First-principles data

SCAN predicts that NaCuHgGeS4 (C2) (remark: doubtful: it includes the strain energy of another functional's geometry) has an alloy formation enthalpy from the I-42m parent compounds Na2HgGeS4 and Cu2HgGeS4 of 17.59 meV/atom.